1. HfMnFe4 (F-43m): r²SCAN shear modulus 78 GPa, Young modulus 197 GPa